{"formula": "TiTaCo4Pt2", "sg": "Pmm2", "xc": "r2SCAN+rVV10", "remark": "doubtful", "density of states within about 0.4 eV of the Fermi energy [states/eV per atom]": 0.474, "spin polarisation near the Fermi level [%]": -73.17, "highest spin moment of any atom [μ_B]": 1.392}
{"formula": "orthorhombic RuWNiCuAl4", "sg": "No. 42", "xc": "PBEsol", "density of states within about 0.4 eV of the Fermi energy [states/eV per atom]": 0.358, "G_VRH [GPa]": 82.56, "isotropic Young's modulus in the Voigt–Reuss–Hill (VRH) scheme [GPa]": 213.7, "maximum zone-centre phonon frequency ω_max of the modelled cell [cm-1]": 398.8, "Poisson's ratio ν_H in the Hill approximation": 0.294, "longitudinal wave velocity of the polycrystalline aggregate [km s⁻¹]": 5.941}